DFT results

Formula	Case	Theory	Remark	Segregation energy at the most stable site, relative to a substitutional site in bulk NiSi (negative = favorable segregation) [eV]
B atom replacing Si at the coincident-lattice interface between orthorhombic Pnma NiSi(010) and two graphene layers	one solute atom per 1.13 nm², matched at 4:21 surface cells, rotated by 12.6°, graphene strained by 2.4% and 1%	r2SCAN+rVV10	not checked against measurements; an idealized interface, with no sites tried inside the graphene	-0.78
MnP-type NiSi with Mn substituted on Ni sites at the (111) twin boundary	one solute atom per 1.14 nm²	r2SCAN meta-GGA	not checked against measurements	-0.33